Relaxed structures from a DFT study of interstitial O near the interface of amorphous SiO2 on amorphous InGaZnO4 (model 2)

They can include metastable forms and reference structures, such as a clean host or a free molecule. Learned potentials proposed many of the starting structures, and made any amorphous part.

A periodic cell (Ga20In20O151Si35Zn20, charge +1, net moment 1 μB), relaxed in r2SCAN:
246
Lattice="11 0 0 0 11 0 0 0 26.7144" pbc="T T T"
O 7.03 1.472 0.125
In 8.411 5.873 0.063
In 0.003 9.034 0.062
Zn 9.025 1.13 0.19
O 3.471 9.029 0.154
Zn 10.704 3.519 0.545
O 7.251 3.995 0.518
O 6.713 6.978 0.754
O 6.815 9.563 0.954
O 9.735 10.539 1.04
Ga 2.547 10.499 1.122
Zn 5.965 0.316 1.203
Zn 2.664 7.541 1.235
O 9.729 7.779 1.255
Zn 2.264 2.571 1.645
O 9.577 2.394 1.746
O 3.951 6.194 1.685
O 1.414 9.177 1.838
O 4.214 10.958 1.831
O 0.969 4.122 1.965
O 9.087 5.35 2.081
O 1.639 0.847 2.187
Zn 10.731 6.527 2.301
In 8.501 9.18 2.277
Zn 10.591 0.729 2.416
In 7.988 3.497 2.493
In 5.731 6.593 2.562
O 5.945 1.799 2.784
O 1.487 6.834 2.932
O 3.281 3.259 3.082
In 2.823 5.25 3.193
O 7.472 7.58 3.455
Ga 4.573 10.202 3.484
O 7.141 1.92 3.615
O 6.766 4.998 3.61
Ga 1.617 8.579 3.648
O 3.526 8.703 3.73
O 9.027 10.686 3.651
In 0.103 3.618 3.779
Ga 8.521 5.964 3.844
O 6.381 10.116 3.792
Zn 4.581 2.315 4.079
O 0.147 1.637 4.219
Zn 1.936 0.862 4.288
O 9.188 4.066 4.402
O 4.446 6.196 4.408
O 10.076 6.753 4.423
O 3.858 0.513 4.588
Ga 7.478 0.348 4.701
O 0.922 10.016 4.653
Zn 10.224 0.078 5.149
O 1.52 4.674 5.097
Zn 6.859 8.52 5.125
Ga 5.749 5.066 5.294
Ga 3.71 7.656 5.45
O 1.782 7.767 5.549
O 4.562 3.584 5.595
O 8.78 1.23 5.791
O 5.04 8.929 5.973
Ga 2.738 3.639 6.136
In 0.223 6.322 6.132
O 6.625 6.656 6.114
O 8.203 9.55 6.094
O 2.291 1.838 6.208
O 6.279 0.88 6.278
In 9.069 3.243 6.407
O 7.057 4.161 6.378
Ga 1.12 9.439 6.495
In 4.411 10.939 6.563
O 0.023 10.957 6.94
O 3.956 6.628 7.027
O 9.541 5.29 7.112
Zn 6.16 2.66 7.271
Ga 7.729 5.748 7.315
O 2.713 9.854 7.288
Ga 0.902 1.494 7.419
O 10.842 8.314 7.433
Zn 7.934 0.423 7.466
O 10.883 3.014 7.462
Zn 5.55 7.671 7.524
Ga 9.01 8.818 7.556
O 2.794 4.102 7.902
O 8.036 2.303 8.152
O 1.05 6.09 8.189
O 8.169 7.374 8.321
Ga 2.951 5.947 8.38
O 4.44 0.602 8.585
Zn 0.038 4.482 8.736
O 8.394 10.085 8.809
Zn 3.359 2.493 8.855
O 5.394 3.046 8.99
O 5.414 8.744 9.035
O 1.694 1.417 9.078
O 7.18 5.213 9.055
Ga 0.643 7.808 9.232
In 3.525 9.699 9.21
O 2.561 7.726 9.553
Ga 8.606 2.699 9.847
O 4.166 5.747 9.808
Ga 8.693 6.164 9.805
Ga 5.644 4.629 9.92
O 0.509 9.568 10.031
O 9.969 1.489 10.133
Zn 9.826 10.546 10.075
O 9.48 4.381 10.168
O 10.294 7.075 10.221
In 6.993 8.918 10.34
In 5.266 1.328 10.452
Ga 0.699 1.974 10.504
O 3.688 2.645 10.831
O 1.034 3.808 10.791
O 7.348 2.132 11.106
Ga 3.694 7.069 11.14
O 3.488 10.599 11.077
O 7.862 7.1 11.173
O 6.082 10.612 11.319
O 8.707 9.72 11.544
Ga 2.726 3.914 11.647
O 5.906 4.722 11.743
In 1.56 10.107 11.751
Zn 10.57 4.656 11.924
O 5.303 7.866 11.856
O 0.907 1.098 12.09
O 2.978 5.676 12.235
In 9.647 7.929 12.254
O 2.708 8.261 12.281
In 7.599 0.372 12.483
Zn 6.931 3.38 12.677
O 10.787 6.295 12.83
In 6.682 6.393 12.778
In 4.381 9.632 12.789
Zn 1.464 7.043 13.186
O 0.3 9.056 13.296
O 2.581 3.403 13.409
O 6.162 1.841 13.483
O 8.087 4.735 13.514
O 10.345 3.47 13.607
O 9.003 0.75 13.835
O 8.159 7.569 13.825
O 2.436 10.483 13.801
In 0.942 2.091 13.892
O 5.629 10.48 14.182
In 3.453 5.056 14.271
O 5.267 6.206 14.397
Si 1.129 9.847 14.488
Si 9.176 4.106 14.575
Si 5.609 0.996 14.765
O 0.164 0.067 14.996
Si 9.519 -0.001 15.138
O 2.164 6.493 15.078
O 4.144 1.516 15.236
O 8.937 9.517 15.301
O 8.296 3.037 15.421
Si 8.161 8.114 15.35
O 4.02 8.23 15.587
O 1.637 2.477 15.728
O 9.846 5.034 15.744
Si 5.291 7.226 15.696
O 6.594 8.137 15.786
O 1.425 8.903 15.753
O 6.598 1.166 16.049
Si 3.16 2.404 16.144
Si 2.519 7.76 16.051
O 3.881 3.973 16.153
O 9.187 0.801 16.49
Si 7.986 1.876 16.498
O 8.883 7.264 16.498
O 5.083 6.215 16.943
Si 9.39 5.852 17.076
Si 4.642 4.742 17.432
O 2.562 7.519 17.63
O 3.163 1.95 17.678
O 5.906 3.888 17.875
O 8.206 5.094 17.877
O 7.982 2.448 18.004
O 10.542 6.168 18.164
O 0.743 0.785 18.41
Si 7.396 3.855 18.519
O 3.617 4.842 18.646
Si 2.011 1.776 18.795
Si 2.57 7.927 19.199
O 1.389 3.192 19.261
O 9.854 9.784 19.264
O 2.989 9.463 19.459
Si 10.85 0.056 19.568
Si 10.845 6.557 19.718
O 1.115 7.548 19.763
O 2.882 1.09 19.979
O 3.633 7.048 20.02
O 7.383 3.902 20.128
Si 3.789 5.456 20.148
O 9.928 1.147 20.358
O 9.677 7.433 20.444
O 0.125 5.161 20.511
Si 2.554 10.61 20.531
Si 9.279 8.998 20.612
O 0.956 10.507 20.632
Si 1.254 3.999 20.66
O 5.256 5.246 20.712
O 2.654 4.737 21.035
O 7.687 9.061 20.978
Si 6.495 4.47 21.365
Si 9.388 0.601 21.796
O 0.978 2.879 21.793
O 9.813 9.989 21.843
O 7.764 0.559 21.888
O 3.188 10.493 21.984
O 5.873 3.262 22.241
Si 7.23 10.036 22.226
O 7.33 5.504 22.254
O 5.641 9.887 22.337
O 10.037 1.517 22.955
Si 4.39 10.625 23.03
Si 0.456 2.273 23.185
O 4.873 1.121 23.393
O 9.616 5.025 23.388
O 8.811 7.442 23.384
Si 8.254 5.915 23.512
Si 5.313 2.649 23.606
O 7.837 9.775 23.72
O 1.396 1.23 24.026
O 3.957 3.382 24.183
O 0.45 3.488 24.24
O 0.952 6.016 24.273
Si 8.859 8.71 24.391
O 3.855 9.937 24.384
Si 10.773 4.918 24.482
O 6.467 2.856 24.741
O 3.231 7.353 24.815
O 7.551 5.673 24.92
O 10.299 9.215 24.856
Si 2.062 6.38 25.391
Si 3.985 8.683 25.381
O 5.574 8.4 25.488
Si 1.216 1.263 25.646
Si 3.479 3.536 25.714
O 8.146 8.244 25.808
O 2.756 4.965 25.924
O 10.223 4.946 26.034
O 10.788 1.813 26.181
O 2.383 2.373 26.258
O 1.534 10.816 26.287
Si 6.391 2.927 26.361
O 1.297 7.146 26.599
Si 6.73 8.346 26.58
O 4.775 3.185 26.672

A periodic cell (Ga20In20O151Si35Zn20, charge +1, net moment 1 μB), relaxed in r2SCAN:
246
Lattice="11 0 0 0 11 0 0 0 26.7144" pbc="T T T"
In 8.312 5.731 0.01
O 1.342 6.992 0.041
O 7.005 1.371 0.139
In 0.061 9.068 0.076
Zn 8.976 1.065 0.19
O 3.545 9.085 0.212
Zn 10.573 3.425 0.507
O 7.216 3.908 0.506
O 6.734 6.955 0.711
O 6.904 9.53 0.974
O 9.803 10.541 1.032
Ga 2.58 10.55 1.151
Zn 2.757 7.608 1.331
O 9.892 7.787 1.298
Zn 6.101 0.261 1.422
Zn 2.146 2.625 1.582
O 9.475 2.353 1.738
Zn 0.052 6.246 1.656
O 4.017 6.235 1.738
O 1.475 9.175 1.839
O 4.25 0.076 1.9
O 0.849 4.159 1.871
O 9.137 5.321 1.976
O 1.601 0.882 2.15
In 8.625 9.157 2.273
Zn 10.521 0.743 2.457
In 7.899 3.45 2.558
In 5.793 6.731 2.56
O 3.306 3.291 2.895
O 1.473 6.742 2.942
O 6.576 1.848 3.107
In 2.948 5.28 3.303
O 7.531 7.678 3.429
O 6.873 5.134 3.539
Ga 4.477 10.183 3.546
O 8.881 10.814 3.537
Zn 4.691 2.184 3.569
In 0.088 3.648 3.746
Ga 8.69 6.069 3.685
Ga 1.496 8.495 3.658
O 3.438 8.697 3.727
O 6.294 10.185 3.77
O 0.09 1.652 4.179
Zn 1.84 0.82 4.295
Ga 7.287 0.673 4.443
O 9.182 4.119 4.354
O 4.526 6.312 4.442
O 3.789 0.616 4.509
O 10.022 6.902 4.574
O 0.831 9.99 4.615
O 4.899 3.652 4.927
Zn 10.006 0.051 5.147
O 1.531 4.621 5.085
Zn 6.908 8.695 5.11
Ga 5.942 5.259 5.21
Ga 3.681 7.726 5.478
O 8.607 1.405 5.6
O 1.753 7.767 5.562
O 4.992 9.039 5.95
O 6.693 6.813 6.125
O 8.3 9.629 6.103
O 6.186 0.968 6.191
O 4.352 3.325 6.209
In 0.157 6.382 6.193
O 2.138 1.713 6.259
Ga 2.42 3.533 6.31
In 9.033 3.305 6.391
O 7.02 4.273 6.413
In 4.288 0.111 6.519
Ga 1.048 9.47 6.463
O 10.86 10.921 6.937
O 3.941 6.663 7.038
O 9.518 5.295 7.167
Zn 7.849 0.413 7.28
Zn 6.125 2.718 7.3
Ga 7.734 5.842 7.346
O 2.645 9.918 7.254
O 10.882 3.024 7.416
Ga 0.752 1.4 7.495
Zn 5.529 7.759 7.48
O 10.837 8.328 7.468
Ga 9.027 8.879 7.592
O 2.591 4.081 8.048
O 7.992 2.306 8.107
O 1.027 6.117 8.196
Ga 2.928 5.97 8.38
O 8.195 7.434 8.381
O 4.392 0.656 8.576
Zn 0.097 4.453 8.764
O 8.326 10.158 8.788
Zn 3.301 2.466 8.908
O 5.366 3.082 9.043
O 5.386 8.767 9.029
O 1.622 1.383 9.113
O 7.168 5.262 9.07
Ga 0.628 7.829 9.248
In 3.503 9.728 9.165
O 2.545 7.757 9.546
Ga 8.566 2.708 9.811
O 4.138 5.76 9.807
Ga 8.708 6.167 9.83
Ga 5.638 4.677 9.935
O 0.458 9.585 10.037
O 9.939 1.51 10.092
Zn 9.776 10.57 10.052
O 9.466 4.375 10.166
O 10.314 7.06 10.261
In 6.994 8.93 10.302
In 5.266 1.348 10.451
Ga 0.654 1.979 10.54
O 1.008 3.811 10.803
O 3.646 2.612 10.866
O 3.46 10.597 11.05
O 7.334 2.142 11.097
Ga 3.672 7.088 11.132
O 7.857 7.113 11.183
O 6.061 10.617 11.302
O 8.688 9.728 11.53
Ga 2.707 3.923 11.651
In 1.538 10.114 11.738
O 5.885 4.739 11.76
O 5.284 7.871 11.848
Zn 10.54 4.668 11.933
O 0.854 1.094 12.113
O 2.962 5.685 12.229
In 9.635 7.942 12.262
O 2.683 8.267 12.276
In 7.577 0.368 12.476
Zn 6.929 3.392 12.67
In 6.669 6.414 12.78
In 4.367 9.645 12.757
O 10.759 6.297 12.862
Zn 1.445 7.044 13.179
O 0.285 9.065 13.293
O 2.559 3.417 13.416
O 6.156 1.85 13.473
O 8.079 4.742 13.519
O 10.329 3.463 13.609
O 8.977 0.725 13.837
O 8.144 7.581 13.833
O 2.427 10.492 13.789
In 0.93 2.096 13.908
O 5.616 10.486 14.159
In 3.448 5.069 14.263
O 5.259 6.221 14.404
Si 1.123 9.854 14.479
Si 9.165 4.106 14.577
Si 5.6 0.999 14.75
O 0.159 0.074 14.991
O 2.156 6.501 15.069
Si 9.514 10.987 15.138
O 4.14 1.527 15.225
O 8.956 9.498 15.327
O 8.285 3.035 15.422
Si 8.151 8.111 15.363
O 4.009 8.243 15.597
O 1.634 2.478 15.742
O 9.846 5.025 15.748
Si 5.282 7.241 15.702
O 1.419 8.912 15.747
O 6.583 8.155 15.796
O 6.591 1.153 16.035
Si 2.507 7.765 16.045
Si 3.16 2.409 16.143
O 3.872 3.983 16.15
O 9.184 0.795 16.486
Si 7.977 1.863 16.486
O 8.851 7.24 16.508
O 5.072 6.228 16.949
Si 9.394 5.842 17.081
Si 4.648 4.745 17.422
O 2.54 7.504 17.621
O 3.179 1.945 17.675
O 5.924 3.893 17.829
O 8.239 5.068 17.907
O 7.972 2.421 17.997
O 10.556 6.18 18.156
O 0.761 0.777 18.415
Si 7.397 3.832 18.506
O 3.646 4.82 18.659
Si 2.032 1.765 18.795
Si 2.577 7.915 19.188
O 1.41 3.181 19.265
O 9.876 9.773 19.269
O 2.988 9.454 19.436
Si 10.867 0.05 19.573
Si 10.857 6.549 19.714
O 1.134 7.529 19.78
O 2.906 1.077 19.978
O 3.656 7.043 19.998
O 7.353 3.854 20.112
Si 3.803 5.453 20.152
O 9.933 1.139 20.355
O 9.695 7.425 20.449
O 0.126 5.145 20.499
Si 2.572 10.595 20.521
Si 9.3 8.989 20.617
O 0.974 10.51 20.642
Si 1.264 3.995 20.656
O 5.259 5.245 20.749
O 2.655 4.747 21.035
O 7.711 9.042 20.996
Si 6.507 4.45 21.359
Si 9.39 0.597 21.793
O 0.989 2.88 21.797
O 9.832 9.989 21.844
O 7.767 0.537 21.897
O 3.229 10.443 21.961
O 7.404 5.479 22.193
O 5.899 3.253 22.258
Si 7.262 10.008 22.252
O 5.678 9.823 22.39
O 10.025 1.533 22.945
Si 4.408 10.575 23.031
Si 0.455 2.266 23.18
O 4.887 1.078 23.365
O 9.681 5.041 23.382
O 8.841 7.433 23.367
Si 8.296 5.901 23.468
Si 5.332 2.601 23.6
O 7.902 9.768 23.738
O 1.375 1.194 24.008
O 3.974 3.326 24.184
O 0.469 3.47 24.252
O 1.013 5.994 24.361
Si 8.918 8.685 24.393
O 3.842 9.899 24.382
Si 10.813 4.91 24.496
O 6.481 2.773 24.745
O 7.539 5.628 24.842
O 10.369 9.166 24.856
O 3.254 7.342 24.961
Si 4.026 8.7 25.435
Si 2.124 6.31 25.495
O 5.622 8.443 25.501
Si 1.194 1.218 25.627
Si 3.495 3.451 25.716
O 8.207 8.205 25.804
O 2.83 4.897 25.97
O 10.22 4.932 26.036
O 10.754 1.749 26.155
O 2.349 2.335 26.231
O 1.558 10.786 26.282
Si 6.379 2.813 26.361
Si 6.797 8.346 26.575
O 4.769 3.051 26.676

A periodic cell (Ga20In20O151Si35Zn20, charge +2), relaxed in r2SCAN:
246
Lattice="11 0 0 0 11 0 0 0 26.7144" pbc="T T T"
In 8.407 5.87 0.048
O 7.044 1.484 0.137
In 0.012 9.04 0.062
Zn 9.035 1.148 0.183
O 3.479 9.016 0.163
Zn 10.721 3.53 0.538
O 7.256 4.002 0.515
O 6.716 6.976 0.758
O 6.822 9.565 0.946
Ga 2.561 10.492 1.117
O 9.747 10.562 1.051
Zn 5.964 0.316 1.179
Zn 2.656 7.541 1.239
O 9.735 7.815 1.276
Zn 2.268 2.55 1.637
O 3.941 6.193 1.683
O 9.6 2.412 1.763
O 1.424 9.18 1.843
O 4.223 10.955 1.828
O 0.994 4.101 1.968
O 9.095 5.366 2.076
O 1.643 0.833 2.207
Zn 10.717 6.562 2.325
In 8.484 9.19 2.286
Zn 10.565 0.724 2.446
In 7.987 3.511 2.482
In 5.725 6.593 2.558
O 5.932 1.791 2.786
O 1.491 6.842 2.921
O 3.301 3.244 3.054
In 2.814 5.238 3.183
O 7.466 7.583 3.456
Ga 4.585 10.202 3.484
O 7.134 1.929 3.596
O 6.764 5 3.604
O 9.043 10.7 3.64
Ga 1.634 8.585 3.658
O 3.542 8.699 3.725
In 0.083 3.611 3.766
Ga 8.514 5.968 3.843
O 6.395 10.125 3.797
Zn 4.577 2.303 4.083
O 0.139 1.622 4.204
Zn 1.932 0.856 4.317
O 9.179 4.07 4.398
O 4.44 6.185 4.402
O 10.078 6.754 4.417
O 3.858 0.507 4.594
Ga 7.483 0.372 4.698
O 0.942 10.018 4.663
O 1.515 4.67 5.072
Zn 6.871 8.523 5.128
Zn 10.213 0.059 5.177
Ga 5.745 5.064 5.289
Ga 3.717 7.644 5.447
O 1.791 7.76 5.546
O 4.548 3.579 5.58
O 8.774 1.242 5.797
O 5.05 8.918 5.968
Ga 2.726 3.641 6.123
In 0.219 6.323 6.134
O 6.627 6.657 6.106
O 8.238 9.546 6.074
O 2.254 1.844 6.176
O 6.275 0.881 6.275
In 9.059 3.249 6.407
O 7.042 4.16 6.379
Ga 1.13 9.437 6.503
In 4.43 10.916 6.57
O 3.964 6.615 7.024
O 0.03 10.95 6.957
O 9.534 5.293 7.102
Zn 6.156 2.654 7.269
Ga 7.724 5.752 7.312
O 2.726 9.85 7.291
Ga 0.888 1.5 7.419
O 10.85 8.307 7.432
Zn 7.946 0.432 7.467
O 10.871 3.019 7.464
Zn 5.551 7.664 7.526
Ga 9.019 8.817 7.558
O 2.793 4.09 7.891
O 8.013 2.311 8.162
O 1.05 6.079 8.186
O 8.171 7.376 8.322
Ga 2.949 5.943 8.377
O 4.438 0.615 8.588
Zn 3.375 2.491 8.849
Zn 0.042 4.476 8.751
O 8.396 10.088 8.799
O 5.377 3.055 8.983
O 5.417 8.761 9.019
O 1.708 1.439 9.067
O 7.171 5.218 9.05
Ga 0.647 7.808 9.236
In 3.522 9.699 9.22
O 2.561 7.723 9.546
O 4.154 5.739 9.81
Ga 8.688 6.161 9.809
Ga 8.599 2.693 9.857
Ga 5.643 4.638 9.926
O 0.509 9.571 10.028
O 9.976 1.49 10.106
Zn 9.821 10.547 10.078
O 9.471 4.378 10.171
O 10.294 7.074 10.22
In 6.987 8.913 10.343
In 5.263 1.317 10.474
Ga 0.701 1.975 10.498
O 3.693 2.658 10.819
O 1.031 3.811 10.778
O 7.336 2.122 11.105
Ga 3.692 7.064 11.144
O 3.488 10.605 11.081
O 7.86 7.1 11.174
O 6.077 10.599 11.321
O 8.701 9.723 11.539
Ga 2.72 3.925 11.643
O 5.908 4.72 11.743
O 5.302 7.864 11.849
In 1.557 10.108 11.753
Zn 10.554 4.633 11.929
O 0.906 1.1 12.081
O 2.974 5.678 12.241
In 9.639 7.942 12.258
O 2.706 8.263 12.272
In 7.575 0.355 12.511
Zn 6.936 3.378 12.682
O 10.805 6.3 12.782
In 6.684 6.389 12.784
In 4.375 9.624 12.802
Zn 1.472 7.049 13.202
O 0.302 9.044 13.296
O 2.587 3.391 13.396
O 6.144 1.849 13.478
O 8.099 4.733 13.5
O 10.354 3.475 13.608
O 9.006 0.757 13.823
O 8.17 7.559 13.824
O 2.433 10.479 13.796
In 0.943 2.083 13.892
O 5.645 10.488 14.168
In 3.45 5.043 14.28
O 5.262 6.202 14.39
Si 1.126 9.844 14.489
Si 9.179 4.109 14.577
Si 5.604 1.002 14.767
O 0.163 0.07 14.983
Si 9.516 0.003 15.131
O 2.16 6.494 15.072
O 4.136 1.505 15.239
Si 8.16 8.115 15.349
O 8.932 9.52 15.28
O 8.3 3.039 15.418
O 4.015 8.229 15.572
O 1.641 2.493 15.719
O 9.845 5.052 15.733
Si 5.287 7.224 15.69
O 6.589 8.138 15.767
O 1.421 8.9 15.752
O 6.599 1.174 16.043
Si 2.518 7.76 16.053
Si 3.159 2.401 16.151
O 3.884 3.968 16.153
O 9.186 0.801 16.483
Si 7.987 1.879 16.498
O 8.878 7.273 16.502
O 5.077 6.216 16.935
Si 9.391 5.861 17.077
Si 4.645 4.742 17.433
O 2.565 7.522 17.629
O 3.152 1.942 17.68
O 5.913 3.892 17.866
O 8.213 5.093 17.874
O 7.987 2.449 18.003
O 10.545 6.177 18.161
O 0.735 0.785 18.417
Si 7.401 3.857 18.517
O 3.62 4.839 18.647
Si 2.003 1.773 18.804
Si 2.571 7.929 19.201
O 1.386 3.193 19.264
O 9.847 9.786 19.272
O 2.986 9.465 19.462
Si 10.844 0.056 19.577
Si 10.844 6.56 19.719
O 1.117 7.546 19.765
O 2.877 1.09 19.987
O 3.638 7.048 20.015
O 7.383 3.903 20.125
Si 3.787 5.457 20.148
O 9.922 1.145 20.371
O 9.676 7.433 20.448
O 0.118 5.161 20.51
Si 2.548 10.609 20.537
Si 9.275 8.996 20.618
O 0.95 10.506 20.64
Si 1.25 4.003 20.66
O 5.252 5.244 20.716
O 2.648 4.743 21.034
O 7.683 9.057 20.989
Si 6.495 4.471 21.361
Si 9.386 0.597 21.808
O 0.975 2.885 21.798
O 7.762 0.555 21.91
O 9.808 9.983 21.856
O 3.18 10.489 21.992
O 5.883 3.265 22.246
O 7.336 5.511 22.242
Si 7.225 10.032 22.233
O 5.636 9.885 22.348
O 10.04 1.512 22.968
Si 4.384 10.627 23.034
Si 0.457 2.272 23.186
O 4.865 1.123 23.398
O 9.616 5.011 23.389
O 8.833 7.433 23.395
Si 8.259 5.909 23.499
Si 5.314 2.649 23.604
O 7.823 9.758 23.731
O 1.401 1.23 24.03
O 3.962 3.388 24.188
O 0.454 3.483 24.251
O 0.95 6.016 24.275
Si 8.858 8.707 24.393
O 3.856 9.941 24.397
Si 10.776 4.914 24.479
O 6.468 2.851 24.744
O 3.233 7.349 24.821
O 7.547 5.666 24.907
O 10.291 9.233 24.867
Si 2.061 6.379 25.391
Si 3.99 8.678 25.379
O 5.579 8.396 25.49
Si 1.222 1.264 25.646
Si 3.483 3.54 25.717
O 8.156 8.222 25.815
O 2.749 4.963 25.933
O 10.223 4.949 26.034
O 10.799 1.817 26.195
O 2.391 2.369 26.268
O 1.537 10.818 26.297
Si 6.392 2.932 26.359
O 1.294 7.152 26.598
Si 6.736 8.341 26.578
O 4.779 3.19 26.679

A periodic cell (Ga20In20O151Si35Zn20, charge +2), relaxed in r2SCAN:
246
Lattice="11 0 0 0 11 0 0 0 26.7144" pbc="T T T"
O 1.323 6.985 0.047
O 6.974 1.349 0.142
In 0.046 9.07 0.083
Zn 8.962 1.084 0.197
O 3.57 9.08 0.217
Zn 10.591 3.417 0.501
O 7.219 3.872 0.511
O 6.729 6.884 0.693
O 6.888 9.453 0.933
O 9.785 10.559 1.05
Zn 5.93 0.101 1.093
Ga 2.561 10.542 1.147
Zn 2.748 7.603 1.325
O 9.909 7.831 1.359
Zn 2.153 2.625 1.578
O 9.474 2.363 1.737
O 4.013 6.242 1.746
Zn 0.046 6.255 1.656
O 1.474 9.171 1.837
O 4.23 0.088 1.874
O 0.855 4.162 1.865
O 9.144 5.341 1.967
O 1.596 0.883 2.161
In 8.601 9.19 2.281
Zn 10.519 0.765 2.463
In 7.914 3.476 2.579
In 5.797 6.752 2.551
O 3.29 3.295 2.905
O 1.48 6.753 2.946
O 6.594 1.982 3.252
In 2.962 5.294 3.329
O 7.529 7.71 3.423
O 6.885 5.175 3.549
Ga 4.503 10.232 3.537
O 8.896 10.85 3.549
Zn 4.719 2.267 3.598
In 0.1 3.667 3.744
Ga 8.694 6.105 3.672
Ga 1.494 8.51 3.66
O 3.433 8.764 3.747
O 6.313 10.208 3.787
O 0.091 1.665 4.176
Zn 1.853 0.844 4.3
Ga 7.285 0.712 4.448
O 9.198 4.133 4.358
O 4.551 6.38 4.425
O 3.813 0.663 4.502
O 10.025 6.923 4.575
O 0.813 10.007 4.62
O 4.778 3.783 4.95
O 1.529 4.641 5.093
Zn 6.91 8.722 5.118
Zn 10.008 0.026 5.158
Ga 5.952 5.308 5.214
Ga 3.688 7.77 5.476
O 8.637 1.389 5.634
O 1.756 7.787 5.56
O 5.008 9.066 5.968
O 6.707 6.841 6.137
O 8.331 9.635 6.1
O 6.207 0.995 6.205
O 2.127 1.719 6.248
O 4.318 3.31 6.211
In 0.157 6.391 6.195
Ga 2.384 3.542 6.329
In 9.044 3.323 6.391
O 7.015 4.29 6.4
In 4.304 0.13 6.516
Ga 1.058 9.473 6.466
O 10.863 10.927 6.94
O 3.946 6.671 7.019
O 9.52 5.305 7.165
O 2.656 9.934 7.246
Zn 7.863 0.426 7.3
Zn 6.133 2.748 7.301
O 10.905 3.044 7.406
Ga 7.742 5.854 7.352
Ga 0.752 1.407 7.499
Zn 5.529 7.767 7.487
O 10.846 8.337 7.474
Ga 9.034 8.884 7.603
O 7.991 2.329 8.107
O 2.59 4.098 8.062
O 1.029 6.123 8.193
Ga 2.933 6 8.379
O 8.208 7.439 8.396
O 4.401 0.668 8.576
Zn 0.127 4.452 8.785
O 8.327 10.169 8.787
Zn 3.319 2.482 8.911
O 5.356 3.098 9.038
O 5.386 8.772 9.034
O 1.642 1.398 9.105
O 7.176 5.262 9.068
In 3.507 9.739 9.163
Ga 0.633 7.839 9.253
O 2.548 7.765 9.532
Ga 8.571 2.712 9.818
O 4.151 5.779 9.798
Ga 8.716 6.164 9.84
Ga 5.645 4.693 9.939
O 0.453 9.594 10.039
O 9.954 1.515 10.058
Zn 9.767 10.577 10.068
O 9.472 4.376 10.172
O 10.324 7.062 10.271
In 6.983 8.918 10.321
In 5.279 1.349 10.457
Ga 0.664 1.976 10.536
O 1.014 3.811 10.792
O 3.659 2.621 10.865
O 3.459 10.602 11.049
O 7.336 2.135 11.093
Ga 3.689 7.088 11.135
O 7.865 7.107 11.192
O 6.056 10.614 11.302
O 8.68 9.728 11.533
Ga 2.709 3.93 11.651
In 1.539 10.114 11.738
O 5.891 4.741 11.758
O 5.298 7.876 11.849
Zn 10.533 4.638 11.942
O 0.852 1.093 12.107
O 2.974 5.686 12.23
In 9.633 7.953 12.271
O 2.691 8.267 12.262
In 7.551 0.353 12.507
Zn 6.934 3.389 12.669
O 10.789 6.297 12.814
In 6.678 6.408 12.793
In 4.367 9.646 12.764
Zn 1.464 7.049 13.19
O 0.298 9.044 13.295
O 2.558 3.412 13.408
O 6.142 1.86 13.471
O 8.094 4.738 13.502
O 10.337 3.465 13.61
O 8.989 0.729 13.822
O 8.166 7.564 13.839
O 2.432 10.484 13.781
In 0.932 2.087 13.909
O 5.639 10.494 14.143
In 3.451 5.056 14.274
O 5.261 6.213 14.4
Si 1.13 9.848 14.481
Si 9.167 4.104 14.577
Si 5.598 1.004 14.753
O 0.163 0.07 14.977
O 2.158 6.504 15.059
Si 9.517 10.989 15.128
O 4.133 1.513 15.227
O 8.954 9.502 15.307
O 8.284 3.032 15.411
Si 8.161 8.109 15.367
O 4.015 8.236 15.591
O 1.635 2.481 15.737
O 9.841 5.035 15.738
Si 5.286 7.232 15.702
O 6.589 8.145 15.784
O 1.427 8.911 15.75
O 6.595 1.155 16.03
Si 2.514 7.762 16.048
Si 3.158 2.399 16.151
O 3.873 3.971 16.151
O 9.189 0.796 16.474
Si 7.982 1.863 16.484
O 8.866 7.251 16.516
O 5.075 6.216 16.944
Si 9.391 5.842 17.083
Si 4.647 4.736 17.426
O 2.547 7.493 17.62
O 3.168 1.927 17.679
O 5.919 3.878 17.832
O 8.223 5.069 17.89
O 7.981 2.421 17.991
O 10.553 6.159 18.16
O 0.751 0.764 18.424
Si 7.396 3.828 18.501
O 3.638 4.816 18.654
Si 2.024 1.75 18.804
Si 2.573 7.904 19.19
O 1.406 3.169 19.266
O 9.866 9.76 19.278
O 2.981 9.445 19.436
Si 10.857 0.036 19.582
Si 10.854 6.535 19.717
O 1.128 7.519 19.773
O 2.898 1.063 19.988
O 3.65 7.033 20.004
O 7.357 3.843 20.106
Si 3.798 5.443 20.151
O 9.922 1.121 20.369
O 0.125 5.134 20.506
O 9.691 7.408 20.452
Si 2.563 10.579 20.527
Si 9.294 8.972 20.623
O 0.965 10.495 20.65
Si 1.262 3.983 20.657
O 5.258 5.231 20.735
O 2.656 4.731 21.037
O 7.705 9.022 21.005
Si 6.508 4.445 21.347
Si 9.387 0.577 21.807
O 0.986 2.866 21.798
O 7.765 0.516 21.93
O 9.825 9.967 21.858
O 3.216 10.417 21.969
O 7.41 5.485 22.165
O 5.907 3.257 22.265
Si 7.256 9.984 22.262
O 5.671 9.813 22.4
O 10.028 1.513 22.958
Si 4.401 10.569 23.029
Si 0.457 2.248 23.177
O 4.867 1.079 23.351
O 9.671 4.988 23.372
Si 8.301 5.874 23.445
O 8.885 7.395 23.368
Si 5.323 2.597 23.592
O 7.884 9.714 23.752
O 1.377 1.176 24.01
O 3.968 3.326 24.185
O 0.483 3.451 24.257
O 0.99 5.988 24.36
Si 8.928 8.649 24.388
O 3.857 9.905 24.4
Si 10.807 4.884 24.484
O 6.464 2.753 24.751
O 7.523 5.598 24.81
O 10.359 9.17 24.87
O 3.221 7.343 24.962
Si 4.024 8.682 25.427
Si 2.099 6.302 25.494
O 5.616 8.382 25.479
Si 1.188 1.209 25.624
Si 3.481 3.449 25.711
O 8.225 8.129 25.798
O 2.811 4.893 25.971
O 10.214 4.91 26.027
O 10.748 1.736 26.162
O 2.342 2.325 26.236
O 1.546 10.776 26.287
Si 6.356 2.802 26.363
Si 6.799 8.258 26.537
O 4.752 3.05 26.682
In 8.3 5.667 26.688
